First-principles data

crystal, space group, case, method, remark, result
CH₂C on the mixed nickel/silicon-terminated NiSi (111) surface, -, -, RPBE//rev-vdW-DF2, the same calculation in rev-vdW-DF2 missed its lab check, formation energy relative to CH₄(g) and H₂(g) 2.58 eV
bare Cu(111), -, "tetrakis(dimethylamido)molybdenum adsorbed, 0.88 nm² cell, gas at 10 Pa", transition-state theory on optB88-vdW//r2SCAN+rVV10, not checked against measurements; crowded by its periodic images, "log10 θeq of the intact molecule at 250 °C, neglecting reactions -4.8"
gas-phase dissociation ZnH(OMe) → ZnH + OCH3, -, -, PBE0-D3(BJ)//ωB97X-D3(BJ), not checked against measurements, bond dissociation energy (BDE) at 0 K 3.46 eV
clean Co(0001) surface, -, "MoO2Cl2 adsorbed on a full inhibitor layer of ethanol (bound by EtOH → C2H5O* + ½ H2; 5.4 per nm²), less one molecule per cell,, 1.47 nm² cell", rev-vdW-DF2//r2SCAN+rVV10, not checked against measurements; the reference layer relaxed to a lower form, non-dissociative adsorption energy (negative if bound) -1.90 eV
wurtzite gallium nitride, P6₃mc, "Ga-site vacancy next to a F atom occupying a N lattice site, charge +1, spin 1, about Cs symmetry, nucleus: Ga with 4 N at 1.87 to 1.98 Å, 4.68 Å from the atom with the most spin", DD-PBE0 on HSE06 geometries, the ground state is unsure; the isotropic part lacks core polarization, ⁶⁹Ga isotropic hyperfine coupling -12.6 MHz; ⁶⁹Ga anisotropic hyperfine parameter b (A∥ = a + 2b) 0.96 MHz
"Y:ZrO₂ in the antipolar Pbca phase, 6.25 cation% Y, with compensating V_O on 1.56% of O sites", -, "clamped to the polar phase's (111) plane at -3% biaxial strain, in its own lowest orientation, one quasi-random Zr30Y2O63 cell", HSE06 on r2SCAN+rVV10 geometries, not checked against measurements, calculated bandgap energy (counting any defect levels) 4.71 eV
amorphous HfO₂ with 6.7 OH/nm², -, "reaction [C5H13O2Si]* + Ru(EtCp)2 → EtCp* + [C5H13O2Si]Ru(EtCp)* (Ru(EtCp)2 = bis(ethylcyclopentadienyl)ruthenium) at a full inhibitor layer of trimethoxy(propyl)silane (bound by Si(nPr)(OMe)3 + H* → SiC5H13O2* + CH4O; 2.5 per nm²), 1.19 nm² cell", r2SCAN+rVV10, "not checked against measurements; from a constrained structure, not a true saddle; one patch of a glass that a learned potential made", ETS relative to the separated reactants 4.12 eV; surface reaction barrier starting from the adsorbed state 4.87 eV
amorphous In-Ga-O (In:Ga = 1:5), -, -, hybrid DFT (HSE06), a learned potential made the glass, In contribution to the CBM 14 %; Ga contribution to the CBM 33 %; O contribution to the CBM 53 %
amorphous Si3N4 with 4.3 NH2 and 4.3 NH per nm², -, "reaction N-H* + Ru(dmbd)(CO)3 → N-Ru(CO)3(dmbd·H)* (Ru(dmbd)(CO)3 = tricarbonyl(2,3-dimethylbutadiene)ruthenium), 1.16 nm² cell, gas at 10 Pa", transition-state theory on rev-vdW-DF2//r2SCAN+rVV10, this method missed its lab check on sticking probabilities; a lower path may exist; its edge-sharing tetrahedra may be unusually reactive; one patch of a glass that a learned potential made; the slab has a lower form; with estimated vibrations, "log10 k_fwd (k_fwd in s⁻¹, adsorbed reactant) at 250 °C -3.9"
4H-SiC, P63mc, "Mn on Si's site, 4H polytype, charge 0, spin 3/2, on the hexagonal site of Si, about C3v symmetry, nucleus: Si with 4 C at 1.88 to 1.89 Å, 3.09 Å from the atom with the most spin, mean of 6 alike", PBEsol on HSE06 geometries, may be spin-contaminated, spin density integrated over the atom's Voronoi cell 0.013 electrons
acid dissociation [Ga(C₆H₅O₇)(H₂O)₃] ⇌ [Ga(C₆H₅O₇)(OH)(H₂O)₂]⁻ + H⁺ in water, -, "ligand, in any protonation state: citrate", PBE0-D3(BJ)/SMD//B3LYP-D4 with no outer waters and a literature proton hydration energy, the same calculation in ωB97M-V/SMD missed its lab check; the method's mean absolute error on like measurements is 4.1 log units, pK_a at 25 °C 4.4
amorphous In2O3, -, "O atom (bonded to 4 In; 3.05 Å from the defect) at interstitial H (charge -1; as H on metal; nearest metals In at 1.9 Å, In at 2.0 Å, In at 2.9 Å, In at 3.0 Å and In at 3.2 Å)", HSE06 on r2SCAN geometries, such values missed their lab check; a learned potential made the glass; usually not the lowest form at this charge, ¹⁷O quadrupolar coupling constant C_Q -3.50 MHz
the reaction CH3NC(CH3)NC* + O* → CH2NC(CH3)NC* + OH* on Ru(0001), -, -, harmonic transition-state theory on RPBE//rev-vdW-DF2, -, "200 °C forward rate constant per site at unit coverages, log10(k/s⁻¹) -1.7; 300 °C forward rate constant per site at unit coverages, log10(k/s⁻¹) 0.9; 400 °C forward rate constant per site at unit coverages, log10(k/s⁻¹) 2.6; 300 °C reverse rate constant per site at unit coverages, log10(k/s⁻¹) 4.5"
"In at the Cu/TaN coincidence phase boundary, (111) plane of Cu against the N-terminated (0001) plane of WC-type TaN", -, "one solute atom per 0.66 nm², matched at 4:3 surface cells, rotated by 30°, TaN strained by -0.6% and -0.6%", DFT (r2SCAN), "this method missed its lab check; an idealized interface, with no sites tried inside the TaN; the fracture surfaces are metastable", "Rice-Wang change in work of separation per solute atom, solute on the Cu fracture surface (negative if embrittling) -1.24 eV; work of separation with solute minus that without, per area (solute on the Cu side of the fracture) -0.30 J m-2"
reaction Ta(CH₃)₃Cl₂* + Al(CH₃)₃* → Al(CH₃)₃Cl* + Ta(CH₃)₃Cl* on the Al-terminated Al₃Ta(110) surface, -, -, rev-vdW-DF2, "this method puts whole depositions too far uphill; an adsorbed state has a lower form, perhaps behind a barrier", "surface reaction energy ΔE, each adsorbate in its own cell -1.43 eV"
pristine TiN(100), -, "reaction [C4H7O]* + Ru(EtCp)(dmpd) → dmpd* + [C4H7O]Ru(EtCp)* (Ru(EtCp)(dmpd) = (2,4-dimethylpentadienyl)(ethylcyclopentadienyl)ruthenium) at a full inhibitor layer of butanal (bound by butanal → C4H7O* + ½ H2; 5.6 per nm²), 1.78 nm² cell", optB88-vdW//r2SCAN+rVV10, "not checked against measurements; from a constrained structure, not a true saddle", ETS relative to the separated reactants 5.38 eV; surface reaction barrier starting from the adsorbed state 6.23 eV